Simulation summary

Q: What does LDA give for Br3Cs2F3In2 in R3m, rhombohedral?
A: The mh* (harmonic average over directions) is 1.243 mₑ.

Q: What does PBE give for AlGaN3Sc in I4mm, tetragonal (-3% biaxial strain parallel to (001), zero out-of-plane strain)?
A: The mh* (harmonic average over directions) is 0.264 mₑ.